First-principles data

formula & space group & method & result \\
\hline
CaAu₂Sn₂ & P4/nmm & r²SCAN & average Ca Bader charge 1.47 e; average Au Bader charge -1.04 e; average Sn Bader charge 0.30 e \\
Sn₂H₃CPO₃Cl₂ & P-1 & r2SCAN+rVV10 & average Sn Bader charge 1.43 e; average H Bader charge 0.08 e; average C Bader charge -0.79 e; average P Bader charge 3.66 e; average O Bader charge -1.53 e; average Cl Bader charge -0.68 e \\
LaRh & Pnma & r²SCAN & average La Bader charge 1.28 e; average Rh Bader charge -1.28 e \\
TiNb₆Rh & Cmmm & r²SCAN & average Ti Bader charge 0.91 e; average Nb Bader charge 0.12 e; average Rh Bader charge -1.62 e \\
Li₂VO(SO₄)₂ & I4cm & r2SCAN+U & average Li Bader charge 0.91 e; average V Bader charge 2.14 e; average S Bader charge 4.10 e; average O Bader charge -1.35 e \\
Mn₃Ni₃Sn₂ & R3m & r²SCAN & average Mn Bader charge 0.50 e; average Ni Bader charge -0.49 e; average Sn Bader charge -0.01 e \\
C₆H₁₂Cl₂MnN₄O₂ & P2₁/c & r2SCAN+rVV10 & average Mn Bader charge 1.52 e; average C Bader charge 0.62 e; average O Bader charge -1.26 e; average N Bader charge -1.34 e; average H Bader charge 0.35 e; average Cl Bader charge -0.76 e \\
ScNbSi₂ & P2/c & r²SCAN & average Sc Bader charge 1.43 e; average Nb Bader charge 0.85 e; average Si Bader charge -1.14 e \\